First-principles data

Crystal, Symmetry, Case, Method, Remark, Result
hcp Ru(0001) / Sc-terminated C15 Al2Sc(111) junction, -, "ordered bottom → top, 4:1 lateral supercell, strained ≤0.6%, close-packed directions in parallel", LAK + Landauer transport, the same calculation in r2SCAN missed its lab check on sharp joins of pure metals; an idealized interface, "ASR (area-specific resistance) 2.50 fΩ m²; mean reflection coefficient for electrons arriving from the bottom Ru layer 84.1 %; mean reflection probability, electrons incident from upper Al2Sc 50.9 %; Landauer conductance per unit area 0.2701 ×10¹⁵ S/m²"
Ru(0001) with a quarter monolayer of atomic oxygen adsorbed at hcp hollows in a (2×2) arrangement, -, "I atom (bonded to Si, and to Ru of the surface) of intact adsorbed SiH2I2, at a coverage of 0.99/nm²", r²SCAN ΔSCF on r²SCAN+rVV10 geometries, "not checked against measurements; at best metastable, as a reacted form is lower", "I 3d5/2 BE shift (after adding the work function of the surface without adsorbates, reference: I attached to Si in SiH2I2 vapor) -2.08 eV; initial-state term of ΔEB(I 3d5/2) relative to I attached to Si in SiH2I2 gas, after adding the work function Φ of the adsorbate-free surface 0.72 eV; final-state component ΔE_final of the I 3d5/2 shift from I bonded to Si in SiH2I2 gas, after addition of the work function of the surface without adsorbate -2.80 eV"
N at a Σ = 13 (320)[001] symmetric tilt GB in face-centred cubic Cu, -, one solute per 0.69 nm² of boundary area, r2SCAN meta-GGA, only its sign was checked against measurements, "free-surface minus interface segregation energy per solute atom (Rice-Wang, negative = embrittling), with the solute at its as-cleaved surface site -0.26 eV; solute-induced change in work of separation, without solute migration to a more stable surface site -0.06 J/m2"
amorphous InGaZnO4 bearing 6.9 OH groups per square nanometer, -, "surface Ga atom (bonded to 3 O, and to N of the adsorbate; 1.0 Å below the adsorbate-free surface's top heavy atom) beside reacted Zr(NMe2)4 (turned into C8H25N4Zr (with H from the slab, on Ga and O)), at a coverage of 0.86/nm²", r²SCAN on r²SCAN+rVV10 geometries, "one small patch, and a learned potential made the glass; the surface is metastable, as it has a lower form; other products may be lower", "Bader charge on Ga in the ground state 1.84 e; net Bader charge of the core-ionized gallium atom, core-hole charge included 2.21 e"
InF3(01-12), -, "reaction In* + 3 F* → In vacancy + InF3(g) at a top In atom (originally bonded to 6 F), 1.17 nm² slab cell", HSE06-D3(BJ)//r²SCAN+rVV10, not checked against measurements, etch product desorption energy 4.87 eV
m-phase ZrO2(001) on an amorphous SiO2 layer, -, O atom (bonded to 2 Si at 1.61 Å with an angle of 155°; 6.7 Å into the amorphous SiO2 from the interface) in a stack, HSE06 ΔSCF, atoms' shifts narrowly missed their lab check; one small model of the interface; includes this model's interface dipole, O 1s CLS vs. the average BE in the m-ZrO2 interior 2.01 eV
polar Pca2₁ phase of HfO2 with 18.8 cat.% La and compensating vacancies on 4.69% of O sites, -, "fully relaxed, one Hf26La6O61 special quasirandom structure (SQS), single-domain, x_1 along the long axis and x_3 along P, with P referenced to fluorite", DFT (PBEsol), not checked against measurements; the polar phase is strongly distorted, stiffness matrix element C11 307 GPa; stiffness matrix element C22 334 GPa; stiffness matrix element C33 329 GPa; stiffness matrix element C23 125 GPa; stiffness matrix element C13 107 GPa; stiffness matrix element C12 118 GPa
hydroxylated β-Ga2O3(010) (initially 5.8 terminal and 5.8 bridging OH/nm²) with 8.7 OH/nm² replaced by Br, -, "reaction OH(surface) + 1/2 Br2(g) → Br(surface) + 1/2 O2(g) + 1/2 H2(g), 1.37 nm² slab cell", RPBE//r²SCAN+rVV10, "not checked against measurements; a rebuilt layer, which a real surface needn't reach", average ΔE of reaction over the coverage range from zero to the present coverage 1.65 eV
amorphous In2O3, -, "O atom (neighbours In at 2.13 Å (which has 6 O), In at 2.13 Å (5 O), In at 2.21 Å (6 O), In at 2.31 Å (5 O); 2.99 Å from the defect) at an O vacancy holding one H (charge +1; as H on metal; the missing O was bonded to 4 In; nearest metals In at 2.2 Å, In at 2.2 Å, In at 2.4 Å, In at 2.6 Å and In at 3.6 Å)", LAK on r²SCAN geometries, "such values missed their lab check; a learned potential made the glass; includes a lasting rearrangement of the glass; the sign means little, as η is near 1", ¹⁷O quadrupolar coupling constant C_Q 2.73 MHz; electric-field-gradient (EFG) asymmetry η 0.91
interstitial-type H defect near the boundary of non-crystalline HfO2 on non-crystalline In3GaZn2O8, -, "host a-HfO2, depth from interface 1: 0.2 Å, bonded neighbors: 1 O at q = +1, 1 In and 1 Zn at q = -1", r2SCAN meta-GGA, one site in one model; shallow levels aren't counted, stable charge q between the valence and conduction band edges of a-In3GaZn2O8 1 e
dissociative attachment process e + AlH2(NCO) → H⁻ + AlH(NCO) in the gas phase, -, -, ωB97M-V//ωB97X-D3(BJ), not checked against measurements, thermochemical threshold at 0 K 2.89 eV
stack of two oppositely oriented PtS2 monolayers halfway between the AbC AcB and AbC BaC arrangements, -, "in-plane lattice strained -4% along both axes, site letters run upward, cations lowercase and anions uppercase", rev-vdW-DF2, not checked against measurements; sensitive to the choice of valence shells, relative energy ΔE (reference: AbC AcB stacking) 18.87 meV per unit cell; distance from the top atomic plane of the lower layer to the bottom atomic plane of the upper layer 3.069 angstrom
gas-phase dipolar dissociation e⁻ + Ni(CO)3 → Ni(CO)2⁻ + CO⁺ + e⁻, -, -, B2GP-PLYP-D3(BJ)//ωB97X-D3(BJ), not checked against measurements; the double hybrid and the other functionals disagree; spin-contaminated, thermochemical threshold at 0 K 17.05 eV
wurtzite aluminum nitride, P63mc, "Cl at the N position (ClN), neutral charge state, relaxed off-site Cl, defect density 1e20 cm^-3", HSE06 (partly with r²SCAN force constants) + T-matrix and Boltzmann transport, the same calculation in r2SCAN missed its lab check; the change in the bonds probably reaches beyond the atoms calculated, mode-averaged phonon-defect scattering rate at ν = 2 THz 18 ns⁻¹; mode-averaged phonon-defect scattering rate at ν = 3 THz 600 ns⁻¹; mode-averaged phonon-defect scattering rate at ν = 4 THz 140 ns⁻¹; mode-averaged phonon-defect scattering rate at ν = 6 THz 160 ns⁻¹; mode-averaged phonon-defect scattering rate at ν = 8 THz 160 ns⁻¹; mode-averaged phonon-defect scattering rate at ν = 12 THz 190 ns⁻¹
the aqueous oxidation of the Ge-H bond of Ge(GeH3)3-H (a cluster model of germanium) by HO2⁻, -, "3 further explicit waters, etchant at 1 mol/L, one-step oxidation", ωB97M-V/SMD//B3LYP-D4, "this method missed its lab check; probably too high, as this functional overestimates saddles with a long O-O bond", "electronic energy of the transition state relative to the separated reactants (Ge-O forms, H-O forms, Ge-H breaks and O-O breaks) 82.3 kJ/mol"
bare C54-phase TiSi2(001), -, "surface Si atom (bonded to 3 Si and 4 Ti, and to C of the adsorbate; 0.1 Å above the adsorbate-free surface's top heavy atom) beside intact adsorbed acetone, at a coverage of 0.64/nm²", r²SCAN on r²SCAN+rVV10 geometries, "the thin slab distorts; the surface is metastable, as it has a lower form", "Bader charge on Si in the ground state 0.12 e; net Bader charge of the core-ionized silicon atom, core-hole charge included -0.62 e"
Zn(hfac) adsorbed on Rh(111), -, hfac: hexafluoroacetylacetonate, rev-vdW-DF2, -, net adsorbate charge (Bader partitioning of the electron density) -0.54 e; work function shift on adsorption at 1 adsorbate per 1.57 nm² 0.03 eV; largest harmonic frequency of the adsorbed species 3052 cm^-1
gaseous SiH3(OEt), -, name: ethoxysilane, ωB97M-V without VV10//ωB97X-D3(BJ), not checked against measurements, average static electronic dipole polarizability 8.61 Å3
Al3Ti (titanium trialuminide), I4/mmm, "antisite mixing between the sublattices, Strukturbericht D022, LRO S = 0.89 vs. 1 for complete order and 0 for random site occupancy, directional average without thermal displacements", PBEsol + Kubo-Greenwood, not checked against measurements, residual resistivity ρ0 104 uOhm cm
hydroxylated monoclinic ZrO2(-111) with 4.5 bridging OH nm⁻², -, "bis(2,4-dimethylpentadienyl)ruthenium adsorbed, in-plane cell area 1.33 nm²", r²SCAN+rVV10, -, "μ_cell(after adsorption) − μ_cell(before adsorption), positive for the positive end outward 0.23 e Å; ZPE correction to the adsorption energy 0.02 eV; adsorption entropy ΔS_ads at 250 °C and 1 bar, harmonic approximation -186 J/(mol K)"
"(100) surface of Si0.5Ge0.5 with each dimer capped by OH at silicon and H at germanium, the groups alternating sides along the row", -, "C atom (in CH3; bonded to 3 H, and to Si of the surface) of reacted InMe3 (split into C2H6In (on Ge and O) and CH3 (on Si)), at a coverage of 0.82/nm²", r²SCAN ΔSCF on r²SCAN+rVV10 geometries, "its lab check passed, but had no case like this; one random arrangement of the alloy; other products may be lower", "C 1s binding energy (referenced to the vacuum level of the adsorbate-free surface, calibrated to one measured line) 288.33 eV"
the gas-phase reaction WCl5 + Si(OH)(NH2)3 → W(OSi(NH2)3)Cl4 + HCl, -, second reactant: a molecular model of a silanol on nitride; surface modeled: silicon nitride, transition-state theory with Eckart tunneling on PW6B95-D3(BJ)//ωB97X-D3(BJ), "not checked against measurements; overstated, as the saddle lies below the reactants; strong spin-orbit coupling is left out", log₁₀ of the rate coefficient in cm³ molecule⁻¹ s⁻¹ at 100 °C in the high-pressure limit -12.2; log₁₀ of the rate coefficient in cm³ molecule⁻¹ s⁻¹ at 200 °C in the high-pressure limit -12.8; log₁₀ of the rate coefficient in cm³ molecule⁻¹ s⁻¹ at 300 °C in the high-pressure limit -13.2; log₁₀ of the rate coefficient in cm³ molecule⁻¹ s⁻¹ at 400 °C in the high-pressure limit -13.5
amorphous In-Ga-Zn oxide (In:Ga:Zn = 3:2:1), -, "O atom (bonded to 1 In, 1 Ga and 1 Zn; 2.28 Å from the defect) at interstitial H (charge -1; as a hydroxyl; nearest metals Zn at 2.6 Å, Ga at 2.6 Å, In at 2.8 Å, Ga at 2.9 Å and Zn at 3.3 Å)", r2SCAN meta-GGA, "such values missed their lab check; a learned potential made the glass; metals trap two of the electrons, and in HSE06 such forms are almost never as stable as charge +1; includes a lasting rearrangement of the glass", ¹⁷O quadrupolar coupling constant C_Q -3.35 MHz; electric-field-gradient (EFG) asymmetry η 0.85
reaction Co(CO)3(NO)(g) + HCHO(g) → Co(s) + CO2(g) + 3 CO(g) + H2(g) + 1/2 N2(g), -, -, rev-vdW-DF2, "this method missed its lab check, putting depositions too far uphill", "reaction energy from total electronic energies 0.14 eV; ΔrG at 200 °C, pi = 1 bar for every gas -2.28 eV; ΔrG at 300 °C, pi = 1 bar for every gas -2.72 eV; ΔrG at 400 °C, pi = 1 bar for every gas -3.16 eV"